According to HSE06 on r²SCAN geometries, an O atom (bonded to 2 In and 2 Zn; 2.65 Å from the defect) at interstitial H (charge -1; as H on metal; nearest metals In at 1.8 Å, Zn at 2.0 Å, Zn at 2.4 Å, Zn at 2.5 Å and In at 3.2 Å) in a-InGaZnO4 (low density, 5.24 g/cc) (remark: such values missed their lab check; a learned potential made the glass; usually not the lowest form at this charge) has a ¹⁷O quadrupole coupling C_Q (eQV_zz/h) of -2.05 MHz.
According to HSE06 on r²SCAN geometries, an O atom (bonded to 1 In and 2 Ga at 1.90 to 2.06 Å) in amorphous indium gallium oxide with an atomic In:Ga ratio of 1:2 (defect-free, quenched sample 1) (remark: such values missed their lab check; a learned potential made the glass) has a ¹⁷O quadrupole coupling C_Q (eQV_zz/h) of 5.56 MHz.